When InTi2S3 (P-3m1) is calculated with DFT (PBE), the enthalpy of formation is -1.1 eV per atom.

We ran DFT (LDA) on GaInNAs (P3m1) and found that its enthalpy of formation is 0.1 eV per atom.

We ran MACE-MPA-0 (machine-learned potential) on LaLu3B (Pm-3m) and found that its enthalpy of formation is 0.0 eV per atom.

We ran PBE+D3 on a sheet of As4S3Se3 (remark: doubtful: it includes the strain energy of another functional's geometry) and found that its enthalpy of formation is -0.1 eV per atom.

We ran DFT (PBEsol) on Mn2AlBi (Pmn21) (remark: doubtful: it includes the strain energy of another functional's geometry) and found that its enthalpy of formation is 0.2 eV per atom.

When TaC (P63/mmc) (started as wurtzite) is calculated with DFT (PBEsol), the enthalpy of formation is -0.5 eV per atom. Measurements on TaC (Fm-3m) find a formation enthalpy of -35 kcal/mol (298 K).

When PbCsBrI2 perovskite (P4/mmm) is calculated with DFT (r2SCAN), the enthalpy of formation is -1.4 eV per atom.

We ran DFT (PBEsol) on TiAl2SrO6 (R32) and found that its enthalpy of formation is -2.9 eV per atom.